DFT results

## Cs4KCuO2S (No. 123)
r²SCAN results
elastic modulus C33: 55.72 GPa
elastic modulus C44: 5.38 GPa
Poisson's ratio (Voigt–Reuss–Hill average): 0.336
longitudinal sound velocity vl (polycrystalline): 3.010 km/s
shear sound speed (polycrystalline): 1.497 km/s
Debye temperature from elastic wave velocities: 154.6 K

## CsKMoBr6 (No. 216)
GGA-PBEsol results
mass density: 4.358 g/cc
mean NN distance: 2.786 Å
a-axis lattice constant: 10.44 Å
⟨d⟩ from the Mo site to its 6 NNs: 2.526 Å

## Nb2Ti3V4 (No. 164), +2% biaxial strain parallel to (0001), zero out-of-plane strain
MS-B86bl results
density of states N(E) averaged over approximately EF ± 0.2 eV: 1.214 states/eV per atom

## In2Ga3P4As (No. 8), under 4 GPa
GW (G0W0@r2SCAN) results
remark: doubtful: the k-points may have missed a band edge, or a crossing of bands
calculated band gap: 2.0 eV

## Fe3IrN (No. 221)
PET-OMat-S (machine-learned potential) results
frequency of the lowest Γ-point optical mode (negative values denote imaginary frequencies): 108.2 cm^-1

## Y2Mn3CoSn4 (P-4m2)
r²SCAN results
net spin moment: 1.3 μ_B/atom

## ScWB2 (Amm2)
PET-OMat-S (machine-learned potential) results
atomic volume: 11 Å³ per atom

## Pd4Al3Ga3 (Pm), Pm order with 61% unlike pairs
v2-sregTM results
density of states N(E) averaged over approximately EF ± 0.4 eV: 0.264 states/eV per atom

## MnPd2Pt9 (No. 123)
r²SCAN results
atomic volume: 15 Å³ per atom

## OsCuC5N6O (I4mm)
LAK results
remark: doubtful: it includes the strain energy of another functional's geometry
enthalpy of formation: 0.2 eV/atom

## Fe4Ir2GaSi (No. 115)
GGA-PBEsol results
density of states N(E) averaged over approximately EF ± 0.2 eV: 0.472 states/eV per atom
spin polarization ratio near the Fermi energy: -20.32 %
G_Hill: 83.29 GPa
VRH Young's modulus: 224.0 GPa
elastic modulus C11: 381.4 GPa
elastic modulus C12: 135.0 GPa

## Au4InSb3 (No. 65), +1.5% biaxial strain parallel to (010), zero out-of-plane strain
r²SCAN results
mean NN distance: 2.836 Å
minimum first-shell distance around Au: 2.831 Å
maximum first-shell bond length around gold: 2.908 Å